Simulation summary

Calculations on cubic Cd₂C (Fm3̄m) with AM05 yield a theoretical band gap of 0.00 eV.

Calculations on Li2SrSiO4 (P3121) (+2.25% shear strain between [11-20] and [1-100]) with HSE06@PBE yield a theoretical smallest direct gap of 6.718 eV.

Calculations on HfCoIrSi2 (Cmme) with r²SCAN yield a density of 11.30 g/cm³, a mean distance to the nearest neighbour of 2.385 Å, a lattice constant a of 5.517 Å, a lattice constant b of 9.569 Å, a lattice constant c of 5.408 Å and a mean distance from the Ir site to its 4 nearest neighbours of 2.366 Å.

Calculations on orthorhombic HgZnMgTe₃ (Imm2) ((001) in-plane biaxial strain of -2%) with PBE0@PBE yield a theoretical smallest direct gap of 2.139 eV.

With MACE-MPA-0 (machine-learned potential), we obtain for tetragonal SnRu₂PbO₆ (P4/mmm) a shear modulus (Hill average) of 46.66 GPa, a Young's modulus (Hill average) of 128.4 GPa, an elastic constant C11 of 225.8 GPa, an elastic constant C12 of 146.0 GPa, an elastic constant C13 of 145.4 GPa and an elastic constant C33 of 228.8 GPa.

With PET-OMat-S (machine-learned potential), we obtain for Au4Al5Zn3 (P-42m) (remark: without LO-TO splitting) a highest zone-center phonon of 287 cm-1.

With PBE, we obtain for cubic GeTe (Fm3̄m) ((001) in-plane biaxial strain of +1.5%) a mean in-plane stress, positive in tension of 1.964 GPa.

Calculations on MnCd3 (P4/mmm) (+0.75% shear strain between [100] and [001]) with PBE yield a mean distance to the nearest neighbour of 2.987 Å, a shortest distance from Mn to its first shell of neighbours of 2.987 Å and a longest distance from Mn to its first shell of neighbours of 3.139 Å.

With SevenNet-0 (machine-learned potential), we obtain for hexagonal AlAg (P6̄m2) ((0001) in-plane biaxial strain of +2%) an energy relative to the unstrained cell of 3.822 meV/atom and a mean in-plane stress, positive in tension of 1.769 GPa.

Calculations on trigonal PtSeTe (P3m1) with PBE+D3(BJ) yield a volume of 21.7 Å³/atom.

Experimentally, unstrained Si3N4 (c (cubic), Fd-3m) has a band gap of 4.8 eV. With PBE, we obtain for Si3N4 (P63/m) (on the lattice of Ge3N4) a theoretical smallest direct gap of 2.845 eV.

Calculations on B2 ZrCu (+0.8% uniaxial deformation along [110]) with PBEsol (remark: doubtful) yield a mean transverse strain of -0.397 %.